With SevenNet-0 (machine-learned potential), we obtain for tetragonal barium calcium ruthenium selenide (Ba2CaRuSe6) (space group I4/m, tetragonal) ((001) plane strained biaxially by -1.2%) an E_strain of 2.566 meV atom⁻¹ and a mean in-plane normal stress in the tension-positive convention of -1.221 GPa. With DFT (PBEsol), we obtain for MgHg3TeSe3 (space group Cm) a volume of 29.7 Å³ per atom. With PET-OMat-S+D3(BJ) (machine-learned potential), we obtain for rhombohedral indium gallium aluminum antimonide (InGa3Al3Sb7) (space group R3m, rhombohedral) a lowest Γ-point phonon frequency excluding acoustic modes (imaginary reported as negative) of 24.16 cm⁻¹. With GW (G₀W₀@PBEsol), we obtain for tetragonal gallium hydride (Ga5H9) (space group I4mm, tetragonal) (external pressure of 0.5 GPa) a calculated bandgap energy of 3.95 eV. With MACE-MPA-0 (machine-learned potential), we obtain for tetragonal RhAg3Pd2 intermetallic (space group P4/mmm, tetragonal) a formation enthalpy of 0.10 eV atom⁻¹. Calculations on rhombohedral Ni2AuIn4 intermetallic (space group R-3m, rhombohedral) with SevenNet-0 (machine-learned potential) (remark: without LO-TO splitting) yield a top zone-centre optical mode of 177 cm⁻¹. Calculations on orthorhombic CaYCo2Ga intermetallic (space group Imm2, orthorhombic) with MACE-MPA-0 (machine-learned potential) yield a compression modulus of 76 GPa. Calculations on cubic francium palladium fluoride (Fr2PdF6) (space group Fm-3m, cubic) with MN12-SX yield a strong-absorption edge at α = 10 × 10⁴ cm⁻¹ of 6.986 eV, a reflectance at 589 nm of 4.661 %, a refractive index at a wavelength of 589 nm of 1.551, an imaginary refractive index (589 nm) of 0.000, a refractive index at a wavelength of 193 nm of 1.849 and an imaginary refractive index (193 nm) of 0.000.